With r2SCAN+rVV10, we obtain for α-quartz SiO2(10-10) with 7.6 vicinal silanols per nm², after replacing 7.6 OH per nm² by F (1.31 nm² cell) an initial mean Bader charge of surface Si later bonded to 1 added F of 3.36 e, a post-modification mean Bader charge of surface Si bound to 1 added F of 3.37 e, an initial mean bond distance to back-bonded O neighbours, intact bonds, for surface Si that takes up 1 added F of 1.616 Å and a mean bond distance from surface Si carrying 1 added F to its back-bonded O neighbors, intact bonds, after modification of 1.610 Å.